Simulation summary

crystal & functional & Ta-N bond length within the adsorbate [Å] \\
\hline
Ta(NH2)Cp adsorbed on N-terminated ε-TaN(10-11) & rev-vdW-DF2 & 2.54 \\